Simulation summary

compound & space group & case & functional & remark & ΔHf (EF = E_VBM + Eg/2) [eV] \\
\hline
skutterudite As3Co & - & N_{As}, in the growth that favours it most & r²SCAN with HSE06 band edges & - & 3.74 \\
La2MgZnTe5 & Cmc21 & Zn vacancy, in the growth that favours it most & r²SCAN+rVV10 with HSE06 band edges & further charges may be stable & 0.89 \\
La2WO6 & Pmn21 & O vacancy, site 2a at 0 0.01 0.54, in the growth that favours it most & r²SCAN with HSE06 band edges & further charges may be stable & -1.76 \\
2H-AsIn & - & H_{i}, in the growth that favours it most & r²SCAN+rVV10 with HSE06 band edges & - & 1.54 \\
monoclinic La2O5Si & C2/c & Al_{Si}, in the growth that favours it most & r²SCAN with HSE06 band edges & - & 0.23 \\
orthorhombic GaLaO3 & Pnma & V_{La}, in the growth that favours it most & r²SCAN with HSE06 band edges & - & 0.77 \\
tetragonal AgCdCuSe4Sn & I-4 & V_{Ag}, in the growth that favours it most & r²SCAN+rVV10 with HSE06 band edges & - & 0.42 \\
LiCaTmF6 & P42nm & Ca on Tm's site, in the growth that favours it most & r²SCAN with HSE06 band edges & further charges may be stable & -1.18 \\
δ-O3W & - & Li_{i}, in the growth that favours it most & r²SCAN with HSE06 band edges & - & -1.16 \\
hexagonal Cs2Ni3S4 & P63/mmc & V_{Cs}, in the growth that favours it most & r²SCAN+rVV10 with HSE06 band edges & - & 0.45 \\
4M-FSeY & - & Y_{i}, in the growth that favours it most & r²SCAN with HSE06 band edges & - & 2.43 \\
orthorhombic MgO4S & Cmcm & N_{O}, site 8g at 0.23 0.46 0.25, in the growth that favours it most & r²SCAN with HSE06 band edges & further charges may be stable & 2.59 \\
triclinic N2OZr2 & P1 & S_{N}, site 1a at 0.49 0.8 0.52, in the growth that favours it most & r²SCAN with HSE06 band edges & - & 1.56 \\
rhombohedral GeLa2MgO6 & R-3 & V_{La}, in the growth that favours it most & r²SCAN with HSE06 band edges & - & -0.24 \\
Ag3SbSe4 & Pmn21 & Se vacancy, site 4b at 0.25 0.62 0.5, in the growth that favours it most & r²SCAN+rVV10 with HSE06 band edges & further charges may be stable; From another starting structure this defect rearranged the whole cell, so a lower form exists, its energies are upper limits, and its levels may be wrong & 0.77 \\
MgHgCd2Se4 & I-42m & Cd on Mg's site, in the growth that favours it most & r²SCAN+rVV10 with HSE06 band edges & - & -0.02 \\